Computed values

Q: What does Hartree-Fock give for ordered Rb0.5K2.5P (space group P3m1) (+1.5% biaxial (0001) strain at constant perpendicular cell length) (remark: without LO-TO splitting)?
A: The highest-frequency Γ mode without LO–TO splitting is 182 cm⁻¹.

Q: What does Stillinger-Weber (force field) give for HgZnTe2 (space group I-42d) (at 3 GPa) (remark: without LO-TO splitting)?
A: The highest-frequency Γ mode without LO–TO splitting is 278 cm⁻¹.